Calculations on a Li_{i}⁰ center in KLiZnTe2 (I-4m2) (25-atom supercell, referenced to the pure elements) with PET-OMat-S (machine-learned potential) yield an E_form of 0.27 eV.
With DFT (PBEsol), we obtain for a Li_{Cu} center in AgCuIn4 (Fmmm) (substituted fraction x = 1/4) an electronic DOS in a window of about ±0.4 eV centered on the Fermi energy of 0.362 states/eV per atom.